Compound & Space group & System & Functional & Remark & Result \\
\hline
AlK$_2$F$_6$ & P$\bar{3}$m1 & pressurized to 20 GPa & DFT-PBEsol & - & average DOS within approximately ±0.2 eV of the Fermi level 1.154 states/eV per atom \\
ordered Cu$_2$CdSn$_{0.5}$Si$_{0.5}$SSe$_3$ & Cm & +3% strain applied along the [001] axis & hybrid DFT (HSE06) & - & theoretical lowest direct bandgap 1.140 eV; E$_{strain}$ 4.180 meV per atom; applied uniaxial stress (σ > 0 for tension) 2.059 GPa \\
Ti & R-3m & -1.6% uniaxial strain along [1-100] & DFT (r2SCAN) & - & average DOS within approximately ±0.2 eV of the Fermi level 1.087 states/eV per atom; mean magnitude of the group velocity on the Fermi surface 2.926 10⁵ m/s; E$_{strain}$ 2.322 meV per atom; applied uniaxial stress (σ > 0 for tension) -2.298 GPa \\
C$_5$FeO$_5$ & C2/c & - & DFT (LDA) & - & electron effective mass m* 5.04 m_0 \\
V$_2$Hf$_3$C$_2$N$_3$ & R3m & - & MACE-MPA-0 (machine-learned potential) & - & mean atomic volume 10.8 Å³/atom \\
Cd3N2 & P-3m1 & - & DFT-PBEsol & - & mean atomic volume 14.8 Å³/atom \\
Sn$_4$Cu$_2$Ag & C2/m & - & optPBE-vdW & doubtful: it includes the strain energy of another functional's geometry & heat of formation 0.06 eV/atom \\
NbSr$_2$N$_3$ & C2/c & +2% equibiaxial strain in (001) & DFT (r2SCAN) & doubtful & electron effective mass m* 2.79 m_0 \\
ordered Mg$_{0.2}$Cd$_{0.4}$Zn$_{0.4}$O & P1 & P1 ordering & r²SCAN-L & doubtful: it includes the strain energy of another functional's geometry & energy relative to the Imm2 ordering 4.182 meV per atom \\
Ta$_2$Lu$_3$Y$_3$O$_{14}$ & C2 & - & MACE-MPA-0 (machine-learned potential) & - & wavenumber of the lowest-lying optical phonon at the Brillouin zone centre (negative if imaginary) 62.15 cm⁻¹ \\
NbSb6O12 & R-3 & - & SevenNet-l3i5 (machine-learned potential) & - & G$_{VRH}$ 12.61 GPa; VRH Young's modulus 32.03 GPa; elastic constant C$_{11}$ 35.54 GPa; elastic constant C$_{12}$ 18.01 GPa; elastic constant C$_{13}$ 9.31 GPa; elastic constant C$_{33}$ 68.36 GPa \\
VNi$_2$CuS$_4$ & P$\bar{4}$2m & - & N12 & - & degree of spin polarisation around E$_F$ -43.19 %; max. atomic spin moment m$_s$ 0.497 Bohr magnetons \\
RhPd4Zn5 & P4/mmm & +3% uniaxial strain along [001] & HSE12s & - & theoretical energy gap 0.00 eV \\
MnGe & Pm$\bar{3}$m & - & PBEsol+DMFT & - & largest persistent d-electron local moment in the paramagnet 3.302 Bohr magnetons; instantaneous d-shell moment (maximum over sites) 3.496 Bohr magnetons \\
C$_5$H$_{10}$N$_2$S$_2$ & C2/c & - & rVV10 & - & theoretical energy gap 3.14 eV \\
ordered Mg$_{0.5}$Hg$_{0.5}$PbAs$_2$ & I$\bar{4}$ & at the lattice parameters of MgHgSn$_2$As$_4$ & DFT (r2SCAN) & - & compression modulus 62 GPa \\
SrCr2NiF8 & Cmmm & - & DFT-PBEsol & - & average DOS within approximately ±0.4 eV of the Fermi level 0.446 states/eV per atom; degree of spin polarisation around E$_F$ 8.31 % \\
Rh$_8$Ru & I4/mmm & +2% equibiaxial strain in (001) & GFN1-xTB (tight binding) & - & mean atomic volume 14.5 Å³/atom \\
MgZrIrCo & F-43m & - & TASK & - & average DOS within approximately ±0.4 eV of the Fermi level 0.389 states/eV per atom \\
Au$_2$RbAs & Cmcm & at the lattice parameters of CsAu$_2$As & hybrid DFT (HSE06) & - & theoretical energy gap 1.58 eV \\
Zr2MnCu & Immm & -1.5% biaxial strain in the (001) plane & SG4 & - & average DOS within approximately ±0.4 eV of the Fermi level 0.872 states/eV per atom; E$_{strain}$ 4.753 meV per atom; mean in-plane stress σ$_∥$ (positive = tensile) -2.908 GPa \\
HgPdCs$_2$Br$_6$ & I4/mmm & -3% strain applied along the [100] axis & DFT-PBEsol & - & mean atomic volume 32.5 Å³/atom \\
W$_2$ZrMoC$_4$ & P2/m & - & hybrid DFT (HSE06) & - & heat of formation -0.11 eV/atom \\
ordered Mg$_{0.75}$Zn$_{0.25}$Se$_{0.5}$Te$_{0.5}$ & R3m & - & DFT (r2SCAN) & - & electron effective mass m* 0.17 m_0 \\
PdTa$_4$ & I4/m & pressurized to 10 GPa & r²SCAN+SOC & - & average DOS within approximately ±0.2 eV of the Fermi level 0.825 states/eV per atom \\
Ga$_2$CoTa & Cmcm & - & DFT-PBEsol & - & mean atomic volume 13.9 Å³/atom \\
Pt$_7$Rh$_2$ & Fmmm & at the lattice parameters of Co$_2$Pt$_7$ & DFT-PBEsol & - & average nearest-neighbor distance ⟨d$_{NN}$⟩ 2.689 Å; average Rh-site bond length (12 nearest neighbors) 2.702 Å \\
CoMo$_5$Ti$_2$ & Pmmm & +2% strain applied along the [100] axis & DFT-PBEsol & - & magnetic moment per atom 0.10 μB per atom \\
InOSm₃ & #221 & - & MACE-MPA-0 (machine-learned potential) & - & G$_{VRH}$ 45.01 GPa; VRH Young's modulus 113.3 GPa; elastic constant C$_{11}$ 137.6 GPa; elastic constant C$_{12}$ 48.29 GPa; elastic constant C$_{44}$ 45.26 GPa; Poisson's ratio from the Hill-averaged bulk and shear moduli 0.258 \\
ordered SrS$_{0.25}$Se$_{0.75}$ & Cmmm & at the lattice parameters of Ba$_4$SSe$_3$ & hybrid DFT (HSE06) & - & theoretical energy gap 3.24 eV \\
ordered BeSiP$_{0.5}$As$_{1.5}$ & C2 & - & TPSS & - & hole eff. mass (directional harmonic avg.) 0.269 m_0; median ħω of optical transitions 4.605 eV \\
CuSi & P6$_3$/mmc & - & DFT-PBEsol & doubtful & average DOS within approximately ±0.2 eV of the Fermi level 0.382 states/eV per atom \\